When a (0001) slab of Rb2Mo3O9(SeO3) (space group P63) (top layer Se, then RbO3, from the bulk band edges) is calculated with r2SCAN meta-GGA, the electron affinity is 3.22 eV.
When a (010)-oriented CsTl surface (space group Fddd) (top layer CsTl, then Cs4Tl4, from the bulk band edges) is calculated with HSE06 hybrid DFT, the electron affinity is 1.61 eV.